DFT results

- CsCl-type RhIn (Pm-3m): r2SCAN+SOC electronic density of states near the Fermi level (within about 0.4 eV) 0.490 states/eV per atom
- Co4 Ga3 Hf1 (Im-3m): r2SCAN electronic density of states near the Fermi level (within about 0.4 eV) 0.474 states/eV per atom, electron spin polarization in an energy window around EF 17.45 %, largest normal-mode wavenumber at the simulation cell's Brillouin-zone center 266.6 1/cm, largest atomic spin magnetic moment 0.574 μ_B, energy of mixing ΔE_mix (reference states: CoGa and CoHf, both in space group Pm-3m) -1.333 meV per atom
- In2 O8 Sb1 W1 (Cmmm): r2SCAN electronic density of states near the Fermi level (within about 0.4 eV) 0.120 states/eV per atom
- Hf2 Rh9 V1 (P-3m1): r2SCAN electronic density of states near the Fermi level (within about 0.4 eV) 0.760 states/eV per atom, largest normal-mode wavenumber at the simulation cell's Brillouin-zone center 251.6 1/cm, energy of mixing ΔE_mix (reference states: VRh3 and HfRh3, both in space group Pm-3m) 9.130 meV per atom
- Fe6Al3VSi2 (Cmmm), +1.6% uniaxial strain along [001]: HSE06 electronic density of states near the Fermi level (within about 0.4 eV) 0.297 states/eV per atom, strain energy Es 3.366 meV per atom, stress along the uniaxial loading direction (positive for tension) 6.128 GPa
- titanium carbide (TiC) (I4/mmm): WC electronic density of states near the Fermi level (within about 0.4 eV) 0.164 states/eV per atom
- RhCdIn (Imma): PBEsol electronic density of states near the Fermi level (within about 0.4 eV) 0.354 states/eV per atom, GH 49.88 GPa, modulus of elasticity (Hill average) 129.8 GPa, largest normal-mode wavenumber at the simulation cell's Brillouin-zone center 238.1 1/cm, energy of mixing ΔE_mix (reference states: RhIn2 and RhCd2, both in space group I4/mcm) -45.02 meV per atom, Poisson's ratio (Voigt–Reuss–Hill average) 0.301
- FeTaSe3 (P21/m): r2SCAN+D3(BJ) (remark: not the ground state) electronic density of states near the Fermi level (within about 0.4 eV) 0.374 states/eV per atom, electron spin polarization in an energy window around EF -59.72 %, largest normal-mode wavenumber at the simulation cell's Brillouin-zone center 312.3 1/cm, largest atomic spin magnetic moment 2.984 μ_B
- NbTe2 (P63/mmc): HSE06+D3(BJ) electronic density of states near the Fermi level (within about 0.4 eV) 0.485 states/eV per atom
- Ta4ZrNbW2Co4 (Amm2), +1.5% biaxial strain in the (001) plane: r2SCAN+SOC electronic density of states near the Fermi level (within about 0.4 eV) 0.864 states/eV per atom, strain energy Es 6.166 meV per atom, mean in-plane stress σ∥ (positive = tensile) 4.145 GPa
- In2 N1 O1 Sc4 Zr2 (I4/mmm): vdW-DF2 electronic density of states near the Fermi level (within about 0.4 eV) 0.786 states/eV per atom
- Ti10CdIn (C2/m), -2% uniaxial strain along [100]: PBEsol electronic density of states near the Fermi level (within about 0.4 eV) 1.330 states/eV per atom, strain energy Es 1.257 meV per atom, stress along the uniaxial loading direction (positive for tension) -1.007 GPa
- Ba1 Cd1 O6 Ru1 Sr1 (Cm): LAK electronic density of states near the Fermi level (within about 0.4 eV) 0.359 states/eV per atom, electron spin polarization in an energy window around EF 96.67 %, largest atomic spin magnetic moment 1.573 μ_B
- LaIn2 (Imma): r2SCAN (remark: doubtful: the average over energy may be far from the value at the Fermi level itself, and can even change the other way) electronic density of states near the Fermi level (within about 0.4 eV) 0.634 states/eV per atom
- Ge1 P1 Ru2 Sr1 (I4mm): r2SCAN electronic density of states near the Fermi level (within about 0.4 eV) 0.436 states/eV per atom
- Ag1 Ti1 Zr2 (Cmmm): r2SCAN electronic density of states near the Fermi level (within about 0.4 eV) 0.838 states/eV per atom, largest normal-mode wavenumber at the simulation cell's Brillouin-zone center 243.7 1/cm
- Sn2Si3 (R3m): optB88-vdW electronic density of states near the Fermi level (within about 0.4 eV) 0.049 states/eV per atom
- ordered YCo2Si0.5Ge0.5As (Amm2): WC electronic density of states near the Fermi level (within about 0.4 eV) 0.632 states/eV per atom, electron spin polarization in an energy window around EF 10.53 %, largest atomic spin magnetic moment 0.609 μ_B
- Al8 Nb3 Y1 (R3m): PBEsol electronic density of states near the Fermi level (within about 0.4 eV) 0.467 states/eV per atom, GH 86.01 GPa, modulus of elasticity (Hill average) 209.3 GPa, elastic tensor component C11 239.2 GPa, elastic tensor component C12 68.56 GPa, elastic tensor component C13 71.84 GPa
- Al6 Nb2 Ni3 Rh1 (I4mm), pressurized to 5 GPa: HSE06 electronic density of states near the Fermi level (within about 0.4 eV) 0.349 states/eV per atom
- Ag1 La1 Mg5 (P4/mmm): WC electronic density of states near the Fermi level (within about 0.4 eV) 0.738 states/eV per atom
- Mg3Sn3S2Se4 (P-3m1): optB88-vdW electronic density of states near the Fermi level (within about 0.4 eV) 0.107 states/eV per atom
- Ca2AlF8 (C2/m), +1.5% shear strain between [100] and [010]: optB88-vdW electronic density of states near the Fermi level (within about 0.4 eV) 1.059 states/eV per atom
- ZrMoS4 (Pmmn), +3.6% uniaxial strain along [100]: HSE06+D3(BJ) electronic density of states near the Fermi level (within about 0.4 eV) 0.304 states/eV per atom, strain energy Es 12.21 meV per atom, stress along the uniaxial loading direction (positive for tension) 5.483 GPa